First-principles data

Crystal; System; Theory; Result
rhombohedral molybdenum disulfide; Na replacing Mo; r²SCAN+rVV10; "d_min(Na–S), q = 0 2.57 Å; Δr(Na) from the lattice site, q = 0 0.07 Å; d_min(Na–S), q = -3 2.56 Å; Δr(Na) from the lattice site, q = -3 0.02 Å"
hawleyite (cadmium sulfide); Na replacing Cd; DD-RSH-CAM; "d_min(Na–S), q = +1 2.54 Å; Δr(Na) from the lattice site, q = +1 0.71 Å; d_min(Na–S), q = -1 2.62 Å; Δr(Na) from the lattice site, q = -1 0.05 Å"